DFT results

[HSE06 on r²SCAN geometries] amorphous InGaZnO₄ cooled from the melt at 3 K/ps, Ga atom (bonded to 4 O; 3.52 Å from the defect) at interstitial H (charge -1; as H on metal; nearest metals Zn at 1.7 Å, In at 2.0 Å, Ga at 2.4 Å, Zn at 3.0 Å and Ga at 3.1 Å) (remark: such values missed their lab check; a learned potential made the glass; usually not the lowest form at this charge): quadrupole interaction constant C_Q of the ⁷¹Ga nucleus = 16.4 MHz